Simulation summary

DD-RSH-CAM run on zinc-blende InP (F-43m), interstitial Si (remark: the guest may have taken a host atom's site) finished: nearest-neighbor Si-P distance (charge state +4) = 2.28 Å, nearest-neighbor Si-P distance (charge state 0) = 2.27 Å